Simulation summary

CH3C(O)2CHC(CH2)O on Rh(100) | optB88-vdW//rev-vdW-DF2 (remark: the same calculation in rev-vdW-DF2 missed its lab check) | formation energy (against CH4(g), H2O(g) and H2(g)): 4.35 eV